Computed values

Within HSE06 hybrid DFT, the F dopant at the O site of amorphous In-Zn-O with cation ratio In:Zn = 2:1 (mean over 4 sites with 4 In around the replaced O) (remark: a learned potential made the glass; not checked against measurements) is found to have a reaction energy of filling the O vacancy (negative if favourable) (from ½F2, charge +2 when empty and +1 when filled, Fermi level at the conduction band minimum) of -3.82 eV.
Within RPBE, an ordered substitutional alloy with Ti occupying 1/16 of the Ge sites in Ge (Fd-3m) (F-43m Ge15Ti simulation cell, zero net charge) is found to have a mean lattice constant a (of the host's cell) of 5.848 Å.
The reaction Mg* + 2 F* + Ga(NMe2)3(g) → Mg vacancy + MgF(NMe2)(g) + GaF(NMe2)2(g) at a top Mg atom (originally bonded to 5 F) on MgF2(110) (1.58 nm² slab cell) was studied in ωB97M-V//r²SCAN+rVV10 (remark: r2SCAN+rVV10 missed its lab check on which materials etch), where its overall reaction energy per atom removed equals 6.68 eV.
Within HSE06 on r²SCAN geometries, an O atom (bonded to 2 Ga and 2 Zn; 3.65 Å from the defect) at interstitial H (charge +1; as a hydroxyl; nearest metals Ga at 2.3 Å, Zn at 2.5 Å, In at 2.5 Å, Ga at 2.6 Å and Zn at 2.9 Å) in amorphous 2:1:2 indium-gallium-zinc oxide (remark: such values missed their lab check; a learned potential made the glass) is found to have a quadrupole coupling C_Q of ¹⁷O of 3.97 MHz.
Within r2SCAN meta-GGA, an O atom (of a hydroxyl; neighbours Zn at 1.99 Å (which has 4 O), In at 2.18 Å (6 O), Zn at 2.31 Å (5 O); H at 0.978 Å; 0.98 Å from the defect) at interstitial H (charge +1; as a hydroxyl; nearest metals Zn at 2.3 Å, In at 2.5 Å, Zn at 2.6 Å, Ga at 2.6 Å and Zn at 2.8 Å) in amorphous InGaZnO4 (a-InGaZnO4) (remark: such values missed their lab check; a learned potential made the glass) is found to have a quadrupole coupling C_Q of ¹⁷O of -6.32 MHz and a field-gradient asymmetry η of 0.76.
Within DFT (PBEsol), the band of the antisymmetric Si-H stretch of SiH3 bonded to Ge (2 modes per cell) at the reacting site after the step Si2H6(g) → SiH3* + SiH3* (at two bonded surface atoms (bare Ge and bare Ge)) on otherwise H-terminated Si(110) (1.3 nm² per periodic cell) (remark: the product may have lower forms) is found to have a mean length of the stretching bonds of 1.501 Å.
Within optB88-vdW//rev-vdW-DF2, H2(a) → 2 H(a) over Mo(110) predosed with Cl to 8.9 atoms/nm² (slab cell with a surface area of 1.12 nm²) (remark: not checked against measurements; the layer rearranges into a higher form than its reference, and a lower one may exist) is found to have a reaction energy (each species adsorbed separately) of -0.22 eV.
substitutional point defect Cd_B in an unsupported h-BN monolayer was studied in r²SCAN+rVV10 (remark: the electrons may not be bound; such values missed their lab check), where its transition level above valence band (-1/-2) equals 5.88 eV and its transition level relative to the vacuum level (-1/-2) equals -0.16 eV.
CaNi2Ge2 (I4/mmm) was studied in PBEsol + Boltzmann transport (remark: the same calculation in r2SCAN missed its lab check), where its phonon-limited resistivity at 673 K (along a) equals 43.2 μΩ cm, its phonon-limited resistivity at 673 K (along c) equals 36.0 μΩ cm and its phonon-limited resistivity at 673 K (averaged over directions) equals 40.5 μΩ cm.
the (113)[1-10] symmetric tilt GB in C11b-structured WSi2 was studied in DFT (PBEsol) (remark: not checked against measurements), where its work of separation equals 3.73 J/m².
F adlayer on the mixed Hf/N-terminated HfN(100) surface (slab cell with a surface area of 1.03 nm²) was studied in r²SCAN+rVV10//rev-vdW-DF2 (remark: not checked against measurements; the surface itself rearranges; the program warned about an electronic state; may be far too high, as forms that rebuild the surface were set aside), where its mean formation energy per adsorbate (19.5 per nm², against F2(g)) equals -4.59 eV.
The reaction MoOCl3* + H2 → MoHOCl2* + HCl on amorphous SiO2 with 4.1 OH per nm², carrying the product of O-H* + MoOCl4 → O-MoOCl3* + HCl (1.45 nm² cell, gas at 10 Pa) was studied in transition-state theory on r²SCAN+rVV10 (remark: not checked against measurements; one patch of a glass that a learned potential made; the slab has a lower form), where its Arrhenius activation energy of the reaction from the adsorbed state (250 °C) equals 1.25 eV, its log10 of the prefactor of the reaction from the adsorbed state in s⁻¹ (250 °C) equals 9.0, its log10 of the rate constant of the reaction from the adsorbed state in s⁻¹ (250 °C) equals -3.0, its log10 of the reverse rate constant in s⁻¹ (250 °C) equals 6.5, its Arrhenius activation energy of desorption of the gaseous product (250 °C) equals 0.30 eV and its log10 of the prefactor of desorption of the gaseous product in s⁻¹ (250 °C) equals 14.7.
a free-standing (011) film of 8 cation layers cut from polar orthorhombic (Pca21) Hf0.5Zr0.5O2 (polar axis c, Hf and Zr in alternate planes, with 1 × (O replaced by NH) on each face per 37 Å² cell, faces named by its polarization as cut) was studied in HSE06 on r²SCAN+rVV10 geometries (remark: not checked against measurements; the film left that phase as it relaxed, and what it became depends on the search; rough, as the bare film leaves this phase), where its energy change from the bare film (per O replaced by NH, taking up NH3 and giving off H2O, negative if favorable) equals 1.151 eV.
Within r²SCAN+rVV10, the reaction Ru(tmm)(CO)3 → Ru(tmm)(CO)2* + CO (Ru(tmm)(CO)3 = tricarbonyl(trimethylenemethane)ruthenium) at a full inhibitor layer of acetic acid (bound by AcOH + OH* → C2H3O2* + H2O; 5.6 per nm²), less one molecule per cell, on Cu2O(100) with bridging OH at an areal density of 5.6/nm², standing in for copper's native oxide (in-plane cell area 1.43 nm²) is found to have a reacting Ru-O distance at the transition state of 2.58 Å and a reacting Ru-C distance at the transition state of 2.77 Å.
Cu_i in amorphous MgSiO3 (net charge +2, Fermi energy at midgap, cell average over ground-state sites) was studied in r2SCAN meta-GGA (remark: not checked against measurements; a learned potential made the glass; the glass settled further in some cells), where its solution energy (against bulk Cu) equals 2.72 eV and its solution energy (against a free Cu atom) equals -1.17 eV.
The reaction C3H9OSi* + H* → C3H10OSi at a full inhibitor layer of chlorotrimethylsilane (bound by SiMe3Cl + H* → SiC3H9* + HCl; 2.5 per nm²) on a-HfO2 with a surface OH coverage of 6.7 per nm² (in-plane cell area 1.19 nm²) was studied in transition-state theory on optB88-vdW//r²SCAN+rVV10 (remark: r2SCAN+rVV10 missed its lab check on layers' densities and losses; one patch of a glass that a learned potential made), where its log10 of the net rate per site in s⁻¹, ignoring competing reactions (150 °C) equals -7.5, its log10 of the net rate per site in s⁻¹, ignoring competing reactions (250 °C) equals -2.6, its log10 of the net rate per site in s⁻¹, ignoring competing reactions (350 °C) equals 0.7 and its log10 of the net rate per site in s⁻¹, ignoring competing reactions (450 °C) equals 3.1.
the first transition state in the aqueous oxidation of the Ga-As bond of Ga(OH)2(H2O)-AsH2 (a cluster model of GaAs) by HO2⁻ (3 further explicit waters, etchant at 1 mol/L, multistep oxidation; at this point: As-O forms, O-O breaks and 2 H transfers) was studied in ωB97M-V/SMD//B3LYP-D4 (remark: probably too high, as this functional overestimates saddles with a long O-O bond), where its Ga-As Wiberg bond order (bond to the leaving group) equals 0.81, its intrinsic atomic orbital charge on the central Ga equals 1.09 e and its intrinsic atomic orbital charge on the leaving As equals -0.02 e.
Within r²SCAN+rVV10, the reaction In* + 3 F* + pyridine(g) → In vacancy + InF3(py)(g) (py = pyridine) at a top In atom (originally bonded to 6 F) on InF3(01-12) (1.17 nm² slab cell) (remark: not checked against measurements) is found to have an overall reaction energy per atom removed of 3.39 eV.
the reaction Me-amd* → CH3NC(CH3)NCH2* + H* on Al-terminated RuAl(100) (Me-amd: N,N'-dimethylacetamidinate) was studied in harmonic transition-state theory on optB88-vdW//rev-vdW-DF2 (remark: the same calculation in rev-vdW-DF2 missed its lab check on barriers), where its log10 of the forward rate constant in s⁻¹ (200 °C) equals -3.7, its log10 of the forward rate constant in s⁻¹ (300 °C) equals -0.9, its log10 of the forward rate constant in s⁻¹ (400 °C) equals 1.1 and its log10 of the backward rate constant in s⁻¹ (300 °C, per site at unit coverages) equals 1.6.
Within r2SCAN meta-GGA, polar orthorhombic (Pca21) ZrO2 with Se on 6.25% of the anion sites (stress-free, Zr32O60Se4 cell, single domain, axis 1 the long one and 3 along the polarization as counted from fluorite) (remark: not checked against measurements) is found to have a piezoelectric constant d33 of -5.9 pm/V, a piezoelectric constant d31 of -3.4 pm/V, a piezoelectric constant d32 of -1.2 pm/V, a piezoelectric constant d15 of -2.5 pm/V, a piezoelectric constant d24 of 6.5 pm/V and a piezoelectric constant d33,f of a clamped film (along c) of -7.49 pm/V.
Within r²SCAN with semicore states, an In atom (bonded to 4 O at 2.03 to 2.20 Å) in amorphous 2:1:3 indium-gallium-zinc oxide (undefected host, quenched structure no. 2) (remark: such values missed their lab check, which had only other elements; a learned potential made the glass) is found to have a quadrupole coupling C_Q of ¹¹⁵In of 241 MHz.
Sn on the Hf site in HfO4Si (I4_1/amd) (most favourable atomic arrangement for each defect charge) was studied in DD-r²SCAN (remark: not checked against measurements), where its relaxation volume (charge 0) equals -1.8 Å³, its slope of the formation energy with tensile biaxial strain in the (001) plane (charge 0) equals 72 meV/% and its slope of the formation energy with tensile strain under uniaxial stress along [100] (charge 0) equals 34 meV/%.
Within r2SCAN meta-GGA, Ti at the Rh Σ3 (112)[1-10] symmetric tilt GB (fcc) (Rh-site substitution, d = 3.6 Å from the GB plane, GB area per solute 0.71 nm²) (remark: this method missed its lab check) is found to have a segregation energy from a substitutional site in bulk Rh (negative if bound) of 0.06 eV.
Within ωB97M-V//ωB97X-D3(BJ), the gas-phase dissociation SnMe(OMe)3⁺ → SnMe(OMe)2⁺ + OCH3 (remark: not checked against measurements) is found to have a dissociation energy at 0 K of 1.30 eV.